Calculated properties

Compound	Case	Functional	Remark	XPS chemical shift of Co 2p3/2 from the substrate component [eV]	Co 2p3/2 core-level shift excluding final-state screening, relative to the same line of the substrate [eV]	Co 2p3/2 core-level shift from the substrate line (final-state part only) [eV]
pristine cobalt (0001) substrate	surface Co atom (bonded to 9 Co, and to Si of the adsorbate; level with the adsorbate-free surface's top heavy atom) beside the adsorbed product of the step SiH3(NiPr2) → SiH3* + NiPr2*, surface coverage 1.19 nm⁻²	r²SCAN ΔSCF on r²SCAN+rVV10 geometries	its lab check passed, but had no case like this; the product may have lower forms; about the mean of a spin-split line	-0.02	-0.12	0.10